Simulation summary

crystal & system & method & remark & desorption energy of the etch product [eV] \\
\hline
fluorinated monoclinic HfO2(-111), with 18.3 F per nm² & reaction Hf(OiPr)3* + F* → Hf vacancy + HfF(OiPr)3(g) at a top Hf atom (originally bonded to 6 F; already out on the surface, 6.3 Å from its lattice site), in a rebuilt form of the surface, 1.31 nm² cell & HSE06-D3(BJ)//r2SCAN+rVV10 & not checked against measurements; includes a rearrangement of the surface; the surface has many rebuilt forms, and lower ones may exist; the surface is metastable, as it has a lower form & 3.64 \\
six-coordinate site of α-AlF3(01-12) & reaction AlBr2* + F* → Al vacancy + AlFBr2(g) at a top Al atom (originally bonded to 6 F), periodic surface cell, 1.92 nm² in area & ωB97M-V//r2SCAN+rVV10 & not checked against measurements; a state may be metastable & 4.77 \\